DFT results

Calculations on interstitial Na at the intrinsic stacking fault on (111) in Si (Fd-3m) (charge +1) with HSE06 on r2SCAN geometries (VASP) (remark: not checked against measurements) yield a segregation energy (on the lowest site in the fault, negative if bound) of -0.713 eV. Calculations on interstitial He at the (111) extrinsic stacking fault in germanium (Ge) (Fd-3m) (net charge 0 e) with PBEsol on rescaled r2SCAN geometries (VASP) (remark: not checked against measurements) yield a segregation energy (on the lowest site in or beside the fault, negative if bound) of -0.246 eV. With PBEsol on r2SCAN geometries, we obtain for Se substituting for N at the I1 intrinsic stacking fault on (0001) in aluminum nitride (AlN) (P63mc) (net charge +1 e) (remark: not checked against measurements) a segregation energy (on the site nearest the fault plane, negative if bound, from the side of the polar fault on which the guest's energy is lower) of -0.016 eV and a segregation energy (on the lowest site near the fault, negative if bound, from the side of the polar fault on which the guest's energy is lower) of -0.029 eV. Calculations on tin substituting for silicon at a (0001) quadruple Shockley-type stacking fault, (4,4) in Zhdanov notation, in silicon carbide (SiC) (P63mc) (4H polytype, Zhdanov stacking sequence running towards the silicon face, in the 0 charge state) with HSE06 on r2SCAN geometries (VASP) (remark: not checked against measurements) yield a segregation energy (on the site nearest the fault plane, negative if bound, from the bulk's hexagonal site) of -0.002 eV. Calculations on substitutional Tl on the Al site at the (111) intrinsic stacking fault in aluminum arsenide (AlAs) (F-43m) (net charge 0 e) with r²SCAN (remark: not checked against measurements) yield a segregation energy (on the site nearest the fault plane, negative if bound) of -0.015 eV, a segregation energy (on the lowest site near the fault, negative if bound) of -0.021 eV and a change in the fault energy per 1% of sites (estimated for a dilute random solution) of 0.1 mJ/m². With RPBE on rescaled rev-vdW-DF2 geometries, we obtain for Br_Si in RhSi(011) (MnP type, Si termination, depth 1.4 Å) (cell edges b₀ < a₀ < c₀) (remark: the same calculation in rev-vdW-DF2 missed its lab check on pure metals; metastable, as the impurity lies over 1 eV lower away from the site; reference state: a whole plane shifted sideways, so it may depend on the slab's size) a segregation energy (from the like site 4.2 Å deep, negative if this site is favored) of -0.20 eV. Calculations on V solute atom at an Zr lattice site near the I2 SF on (0001) of zirconium (Zr) (P63/mmc) with r²SCAN (remark: not checked against measurements) yield a segregation energy (on the site nearest the fault plane, negative if bound) of -0.109 eV and a segregation energy (on the lowest site near the fault, negative if bound) of -0.123 eV. With RPBE on r2SCAN geometries, we obtain for substitutional Mo on the Au site at the (111) intrinsic stacking fault in gold (Au) (Fm-3m) (remark: not checked against measurements) a segregation energy (on the site nearest the fault plane, negative if bound) of 0.077 eV and a segregation energy (on the lowest site near the fault, negative if bound) of 0.007 eV. Calculations on B_i at the I1 fault lying in the (0001) plane in ruthenium (Ru) (P63/mmc) with PBEsol on r2SCAN geometries (remark: not checked against measurements) yield a segregation energy (on the lowest site in the fault, negative if bound) of -0.819 eV. With RPBE on r2SCAN geometries, we obtain for Sn on Si's site at the stacking fault on (110) in WSi2 (I4/mmm) (with a shift of 1/4[1-11]) (remark: not checked against measurements) a segregation energy (on the site nearest the fault plane, negative if bound) of 0.102 eV and a segregation energy (on the lowest site near the fault, negative if bound) of -0.010 eV. Calculations on V_W at the (112) CTB (coherent twin boundary) in tungsten (W) (Im-3m) with PBEsol on r2SCAN geometries (remark: not checked against measurements; the reference site may not be converged) yield a segregation energy (on the site nearest the fault plane, negative if bound) of 0.308 eV and a segregation energy (on the lowest site near the fault, negative if bound) of -0.436 eV. With PBEsol on r2SCAN geometries, we obtain for Be on In's site at the inversion domain boundary of the type IDB* on (10-10) in InN (P63mc) (charge -1) (remark: not checked against measurements) a segregation energy (on the site nearest the fault plane, negative if bound) of -0.106 eV. Calculations on Ni in place of one Pd atom 1.9 Å below the Pd(100) surface with RPBE on rescaled rev-vdW-DF2 geometries (remark: the same calculation in rev-vdW-DF2 missed its lab check on pure metals; reference state: magnetic, but relaxed without spin) yield a segregation energy (from the like site 3.9 Å deep, negative if this site is favored) of 0.05 eV. Calculations on Hf on Rh's site at the coherent twin boundary on (111) in Rh (Fm-3m) with r²SCAN (remark: not checked against measurements) yield a segregation energy (on the site nearest the fault plane, negative if bound) of -0.042 eV and a segregation energy (on the lowest site near the fault, negative if bound) of -0.138 eV. Calculations on Pd substituting for Sc at the (111) superlattice intrinsic stacking fault (SISF) in scandium trialuminide (Al3Sc) (Pm-3m) (displacement vector 1/3[-1-12]) with PBEsol on r2SCAN geometries (remark: not checked against measurements; the reference site may not be converged; a lower structure may be missing) yield a segregation energy (on the site nearest the fault plane, negative if bound) of -0.362 eV. With PBEsol on r2SCAN geometries, we obtain for substitutional F on the N site at the maximum of the generalized stacking fault energy (GSFE) curve for 1/2[1-10] slip on the (110) plane in titanium nitride (TiN) (Fm-3m) (remark: not checked against measurements; the reference site may not be converged) a segregation energy (on the site nearest the fault plane, negative if bound) of -0.682 eV. With r2SCAN+rVV10 on rescaled rev-vdW-DF2 geometries, we obtain for the Si-terminated IrSi(011) slab with Ti substituted at one Si site 2.7 Å below the surface (cell edges b₀ < a₀ < c₀) (remark: the same calculation in rev-vdW-DF2 missed its lab check on pure metals; reference state: a whole plane shifted sideways, so it may depend on the slab's size) a segregation energy (from the like site 4.5 Å deep, negative if this site is favored) of -0.47 eV. With PBEsol on r2SCAN geometries, we obtain for interstitial C atom at a coherent twin interface on the (111) plane of platinum (Pt) (Fm-3m) (remark: not checked against measurements) a segregation energy (on the lowest site in the fault, negative if bound) of -0.170 eV. Calculations on substitutional Mo on the Ir site at the maximum of the generalized stacking fault energy (GSFE) curve for 1/6[11-2] slip on the (111) plane in iridium (Ir) (Fm-3m) with r²SCAN (remark: not checked against measurements) yield a segregation energy (on the site nearest the fault plane, negative if bound) of 0.044 eV, a segregation energy (on the lowest site near the fault, negative if bound) of -0.163 eV and a change in the fault energy per 1% of sites (estimated for a dilute random solution) of -5.0 mJ/m². Calculations on F in place of one Ti atom in the top plane of the Si/Ti-terminated C54-TiSi2(131) surface (F relaxes to an off-site position, axes chosen so that a < b < c) with rev-vdW-DF2 (remark: this method missed its lab check on pure metals; metastable, as the impurity lies lower away from the site; reference state: a host atom moved far off its site) yield a segregation energy (from the like site 4.6 Å deep, negative if this site is favored) of -3.61 eV. Calculations on substitutional Al on the Ag site at the maximum of the generalized stacking fault energy (GSFE) curve for 1/6[11-2] slip on the (111) plane in silver (Ag) (Fm-3m) with r²SCAN (remark: not checked against measurements) yield a segregation energy (on the site nearest the fault plane, negative if bound) of 0.006 eV, a segregation energy (on the lowest site near the fault, negative if bound) of 0.005 eV and a change in the fault energy per 1% of sites (estimated for a dilute random solution) of 0.5 mJ/m². With r2SCAN (VASP), we obtain for Zr_Ga at the (111) CTB in gallium phosphide (GaP) (F-43m) (rotational twin, charge state +1) (remark: not checked against measurements; uncertain by about 0.005 eV from the potential step across the fault) a segregation energy (on the site nearest the fault plane, negative if bound, from the side of the polar fault on which the guest's energy is lower) of -0.068 eV and a segregation energy (on the lowest site near the fault, negative if bound, from the side of the polar fault on which the guest's energy is lower) of -0.081 eV. Calculations on one aluminum atom incorporated in delta-phase Ni2Si at the silicon lattice site 0.6 Å below the (100) surface terminated by nickel (cell edges b₀ < a₀ < c₀) with RPBE on rescaled rev-vdW-DF2 geometries (remark: the same calculation in rev-vdW-DF2 missed its lab check on pure metals) yield a segregation energy (from the like site 3.5 Å deep, negative if this site is favored) of 0.22 eV. Calculations on Mg_B at the (111) CTB in boron phosphide (BP) (F-43m) (rotational twin, charge state -1) with HSE06 on r2SCAN geometries (VASP) (remark: not checked against measurements; uncertain by about 0.005 eV from the potential step across the fault) yield a segregation energy (on the site nearest the fault plane, negative if bound, from the side of the polar fault on which the guest's energy is lower) of -0.090 eV and a segregation energy (on the lowest site near the fault, negative if bound, from the side of the polar fault on which the guest's energy is lower) of -0.191 eV.